Simulation summary

r2SCAN meta-GGA run on Y2AlN (Cmcm), (001) surface finished: vacuum work function = 2.9 eV
r2SCAN meta-GGA run on CdTi4(AsO4)6 (R-3) finished: formation energy per atom = -2.0 eV/atom
r2SCAN meta-GGA run on V₈TlSe₁₄S₂ (P2/m), (001) surface plane finished: specific surface energy = 0.0 J/m^2
r2SCAN+rVV10 run on IrSbO₃ (R-3) finished: net magnetization = 0.0 Bohr magnetons per atom